LaY₂Cu₃ (space group P4/mmm) | DFT-r2SCAN | ρλ figure of merit along the worst transport axis: 15.9 ×10⁻¹⁶ Ω m²